Computed values

When K4CePr3S8 (space group R-3m) is calculated with r²SCAN+rVV10, the energy of formation is -2.14 eV per atom.
We ran r²SCAN+rVV10 on C<sub>9</sub>H<sub>10</sub> (space group No. 14) and found that its energy of formation is -0.03 eV per atom.
When Na<sub>8</sub>TiAs<sub>4</sub> (space group No. 227) is calculated with r2SCAN, the energy of formation is -0.69 eV per atom.
We ran r2SCAN on NiAu2Sn4 (space group R-3m) and found that its energy of formation is -0.09 eV per atom.
When Ce<sub>4</sub>PaO<sub>10</sub> (space group No. 139) is calculated with r2SCAN, the energy of formation is -3.83 eV per atom.
When BaMg<sub>6</sub>Zn<sub>2</sub> (space group No. 123) is calculated with r2SCAN, the energy of formation is -0.10 eV per atom.
When YAgZn (space group No. 194) is calculated with r2SCAN, the energy of formation is -0.35 eV per atom.
When Sr<sub>2</sub>Ir<sub>2</sub>Zn<sub>3</sub>Ga (space group No. 8) is calculated with r2SCAN, the energy of formation is -0.42 eV per atom.
When MgCo<sub>2</sub>Al (space group No. 123) is calculated with r2SCAN, the energy of formation is -0.10 eV per atom.
We ran r²SCAN+rVV10 on CsPtHCl<sub>6</sub> (space group No. 1) and found that its energy of formation is -1.06 eV per atom.
We ran r2SCAN on ScNiIr2B (space group P4/mmm) and found that its energy of formation is -0.68 eV per atom.
We ran r2SCAN on TaIrZn (space group No. 63) and found that its energy of formation is -0.51 eV per atom.
When GaSnO<sub>2</sub> (space group No. 166) is calculated with r2SCAN, the energy of formation is -1.52 eV per atom.
When Sc<sub>4</sub>RhAg<sub>3</sub> (space group No. 123) is calculated with r2SCAN, the energy of formation is -0.46 eV per atom.
We ran r2SCAN on Cs<sub>2</sub>V<sub>2</sub>O<sub>6</sub>·H<sub>2</sub>O (space group No. 57) and found that its energy of formation is -2.21 eV per atom.
When Zr<sub>2</sub>CuAuGa<sub>2</sub> (space group No. 156) is calculated with r2SCAN, the energy of formation is -0.59 eV per atom.
When CsRbNaBP2 (space group C2/m) is calculated with r²SCAN+rVV10, the energy of formation is -0.54 eV per atom.
When ordered YIn<sub>0.8</sub>Ga<sub>0.2</sub> (space group No. 123) is calculated with r2SCAN, the energy of formation is -0.61 eV per atom.
We ran r2SCAN on Na6CoSe4 (space group P63mc) and found that its energy of formation is -1.10 eV per atom.
We ran r2SCAN on Na<sub>2</sub>Sr<sub>7</sub>Al<sub>6</sub>F<sub>34</sub> (space group No. 12) and found that its energy of formation is -3.99 eV per atom.
We ran r2SCAN on Zr<sub>3</sub>C<sub>2</sub> (space group No. 166) and found that its energy of formation is -0.85 eV per atom.
We ran r²SCAN+rVV10 on TlInCl3 (space group P-3) and found that its energy of formation is -1.30 eV per atom.
When Ca<sub>6</sub>N<sub>3</sub>H<sub>2</sub>I (space group No. 164) is calculated with r2SCAN, the energy of formation is -1.07 eV per atom.
We ran r2SCAN on YbPt<sub>4</sub>Hg (space group No. 216) and found that its energy of formation is -0.71 eV per atom.
When Ce<sub>3</sub>Au<sub>3</sub>Bi<sub>4</sub> (space group No. 220) is calculated with r²SCAN+rVV10, the energy of formation is -0.83 eV per atom.
When η-carbide W<sub>3</sub>Fe<sub>3</sub>C is calculated with r2SCAN, the energy of formation is 0.04 eV per atom.
We ran r2SCAN on MgNiAl4 (space group Pmma) and found that its energy of formation is -0.28 eV per atom.
When ScMnNi<sub>4</sub> (space group No. 216) is calculated with r2SCAN, the energy of formation is -0.38 eV per atom.
We ran r2SCAN on K5LaO4 (space group Immm) and found that its energy of formation is -1.78 eV per atom.
We ran r2SCAN on Ba<sub>2</sub>CuGa<sub>3</sub>Al<sub>4</sub> (space group No. 115) and found that its energy of formation is -0.36 eV per atom.
When Mn<sub>2</sub>Au<sub>4</sub>Zn<sub>3</sub> (space group No. 12) is calculated with r2SCAN, the energy of formation is -0.23 eV per atom.
When K2PdI4 (space group I4/mmm, tetragonal) is calculated with r²SCAN+rVV10, the energy of formation is -1.05 eV per atom.